Q: What does r2SCAN meta-GGA give for Cd4PbSn3S8 (space group Pmm2, no. 25)?
A: The volume is 23 Å³ per atom.

Task: estimate the r2SCAN meta-GGA result for the WNi2Cu (110) surface (space group P4/mmm, no. 123) (5.6 Å thick film).
Answer: electronic density of states near the Fermi level (within about 0.2 eV) 0.602 states/eV per atom

Task: estimate the r²SCAN0 result for Pb substituting for Bi (site 2 of 2) in ScBi2InO6 (space group R3) (1 in 8).
Answer: computed widest gap in the density of states around EF 2.651 eV, computed energy gap between occupied and unoccupied states 2.110 eV, total magnetic moment per cell 1 μ_B and largest single-site spin moment (m_max) 0.208 μ_B

Task: estimate the SCAN result for the AcOCl (100) surface (space group P4/nmm, no. 129) (10.5 Å thick film) (remark: doubtful: it includes the strain energy of another functional's geometry).
Answer: surface energy σ 0.8 J m⁻²

Task: estimate the HSE06 hybrid DFT result for the β-KBH4 (100) surface (11.6 Å thick film).
Answer: computed band-gap energy 6.5 eV

Task: estimate the DFT (PBEsol) result for a Mg dopant on a Na site (site 2 of 2) in Na2CaSnBr6 (space group R3, no. 146) (1 out of 6) (remark: doubtful: two programs disagree under PBEsol).
Answer: largest single-site spin moment (m_max) 0.360 μ_B

Q: What does DFT (PBEsol) give for Ti6TaCo5 (space group Immm)?
A: The electronic density of states near the Fermi level (within about 0.4 eV) is 0.960 states/eV per atom, the near-EF spin polarization is 7.92 %, the G_VRH is 56.78 GPa, the Young's modulus (Voigt–Reuss–Hill average) is 153.9 GPa, the largest single-site spin moment (m_max) is 0.543 μ_B and the VRH Poisson's ratio is 0.355.

Q: What does r2SCAN meta-GGA give for CoNi2Sn4 (space group C2/m)?
A: The electronic density of states near the Fermi level (within about 0.2 eV) is 0.520 states/eV per atom.